Computed values

optB88-vdW//rev-vdW-DF2 predicts that the reaction Rh(EtCp)(cod)* → Rh(cyclo[CH2CH2CHCHCH2CHCHCH])(EtCp)* + H* on Rh(211) precovered with 7.3 CO per nm² (1.78 nm² cell, cod: 1,5-cyclooctadiene) (remark: the same calculation in rev-vdW-DF2 missed its lab check on clean surfaces' barriers; the saddle has no imaginary mode on a rigid slab) has an activation barrier from the adsorbed reactant of 1.16 eV, an energy of the transition state relative to the gas-phase reactant of -0.94 eV and an energy of the transition state less that on the clean surface, both relative to the gas of 1.68 eV.
RPBE//rev-vdW-DF2 gives the reaction Ru(dmpd)* → Ru* + dmpd* on Ru(10-15) precovered with 13.3 O per nm² (1.35 nm² cell, dmpd: 2,4-dimethylpentadienyl) (remark: the surface itself rearranges; the layer rearranges into a higher form than its reference, and a lower one may exist; the search may have missed a lower arrangement of the layer; only an estimate, as no saddle converged) an activation barrier from the adsorbed reactant of 2.68 eV.
optB88-vdW//rev-vdW-DF2 predicts that the reaction MoCp(CO)2(NO)* → Mo(CO)2(NO)* + (Cp)* on Mo(110) precovered with 6.8 O per nm² (slab area 1.75 × 10⁻¹⁴ cm² per cell) (remark: the same calculation in rev-vdW-DF2 missed its lab check on clean surfaces' barriers; an adsorbed state may be short-lived; DFT didn't follow the whole path; the saddle is mainly another motion than the bond's breaking) has an activation barrier from the adsorbed reactant of 3.47 eV.
rev-vdW-DF2 predicts that H2O* → OH* + H* on acac-precovered Ir(111) (3.1 acac/nm²) (1.61 nm² cell, acac: acetylacetonate) (remark: this method missed its lab check on clean surfaces' barriers; the layer rearranges into a lower form than its reference; the layer has a lower arrangement that the search missed; the barrier may be too high, as the path starts above the reactants' lowest state; counts from the reactant's rearranged layer; the top may be too high, as its layer is in a higher form than the reactant's; the search may have missed a lower arrangement of the layer) has an activation barrier from the adsorbed reactant of 1.02 eV.